DFT results

| formula | symmetry | functional | distance from Ga to N (the 4 nearest N) [Å] | stretching force constant between Ga and N (the 4 nearest N) [eV/Å²] |
|---|---|---|---|---|
| wurtzite GaN | P63mc | DFT-PBEsol | 1.95 | 7.9 |